Simulation summary

## gaseous CH2CCN
ωB97M-V//ωB97X-D3(BJ) results
remark: not checked against measurements
IE_ad: 9.19 eV

## gaseous CoF4, name: cobalt tetrafluoride
PBE0-D3(BJ)//ωB97X-D3(BJ) results
remark: not checked against measurements; the double hybrid and the other functionals disagree; a ground state's spin is unsure
IE_ad: 14.10 eV